Simulation summary

According to r2SCAN meta-GGA, orthorhombic Ir₆Mn₆Ta in Cmmm has a net magnetic moment of 0.00 μB/atom.